First-principles data

Q: What does RPBE//rev-vdW-DF2 give for splitting of CHCHCCHCO* into co-products CHCHCCH* and CO* on the (100) face of iridium (remark: not checked against measurements)?
A: The reaction energy (each species adsorbed separately) is -1.15 eV.